Simulation summary

With DFT-r2SCAN, we obtain for As substituting for Si at the Σ19 (331)[1-10] symmetric tilt grain boundary in diamond-cubic Si (most stable site, charge 0, one solute atom per 0.97 nm²) (remark: a carrier is delocalized, so it depends on the cell's size) a shortest As-Si distance from the solute of 2.35 Å, an atoms-in-molecules (AIM) charge of the As solute atom of -1.30 e and a Voronoi polyhedral volume of the As solute atom of 20.2 Å3.